Computed values

Pd [Fm$\bar{3}$m], F bound to a monovacancy, vacancies in thermal equilibrium, HF and H$_{2}$ partial pressures of 1 bar each, neglecting compound formation / r2SCAN (remark: not checked against measurements; run without spin, though r2SCAN would give the crystal moments) / log₁₀ c$_{eq}$ (dissolved F atoms per host atom, T = 100 °C): -37.6 / log₁₀ c$_{eq}$ (dissolved F atoms per host atom, T = 400 °C): -21.8 / log₁₀ c$_{eq}$ (dissolved F atoms per host atom, T = 800 °C): -14.4